CdCoNiPb in F-43m by HSE06 hybrid DFT → computed energy gap 0.0 eV
Zr2SSeTe2 in P3m1 by HSE12s+SOC → computed energy gap 0.0 eV
hexagonal GaTe in P63/mmc, -1.2% uniaxial strain along [1-100] by r²SCAN+D3(BJ) → average transverse strain 0.250 %
ZnAl2B6 in P6/mmm, lattice fixed to that of MgAl2B6 by r2SCAN meta-GGA → density of states N(E) averaged over approximately EF ± 0.2 eV 0.092 states/eV per atom
PbSi4C5 in Imm2 by GGA-PBEsol → direction-averaged hole mass mh (harmonic mean) 0.637 m_0, VRH shear modulus G 149.4 GPa, VRH Young's modulus 356.1 GPa, Poisson's ratio from the Hill-averaged bulk and shear moduli 0.192, vL (polycrystal) 8.477 km s⁻¹
Y2AlInO6 in Cm, -3% biaxial strain in the (100) plane by HSE06 hybrid DFT → computed energy gap 4.6 eV
RuAl5 in P2/m by MS-PBEl → density of states N(E) averaged over approximately EF ± 0.2 eV 0.388 states/eV per atom
LaCuZnGe2 in I-4m2 by SCAN+rVV10 → computed energy gap 0.0 eV
MnCuPt8 in P4/m by r2SCAN meta-GGA (remark: not the ground state) → magnetization M 0.5 μB/atom
TiGeO4 in I-4m2, +2.4% biaxial (001) strain at constant perpendicular cell length by GGA-PBEsol → computed energy gap 2.4 eV
LaHf2Al4 in I4/mmm by GGA-PBEsol → volume 21 Å^3/atom
alpha-strontium metasilicate, (100) biaxial strain, ε = +1.6% by HSE06 hybrid DFT → computed direct band gap 6.369 eV, strain energy Es 3.586 meV/atom, mean biaxial stress (tension positive) 2.338 GPa